DFT results

[DFT-HSE06] W₃Au in Pm3̄n, [111] axis strained uniaxially by -0.8%: theoretical band gap = 0.0 eV
[TM] CrNbN₂ in Cm: volume = 10 Å^3/atom
[BEEF-vdW] CoSc₂O in R3̄m: volume = 14 Å^3/atom
[PET-OMat-S (machine-learned potential)] Au₃TaSe₄ in P4̄3m: volume = 30 Å^3/atom